Calculated properties

With PBEsol+U, we obtain for Cd2Mg3ZnTe6 in P1 (remark: doubtful: it includes the strain energy of another functional's geometry) an energy of mixing ΔE_mix (reference states: CdZn2Te3 and CdMg2Te3, both in space group Cc) of 4.627 meV/atom.
With PBEsol+U, we obtain for Cd2MgZn3Te6 in P1 (remark: doubtful: it includes the strain energy of another functional's geometry) an energy of mixing ΔE_mix (reference states: CdZn2Te3 and CdMg2Te3, both in space group Cc) of 5.573 meV/atom.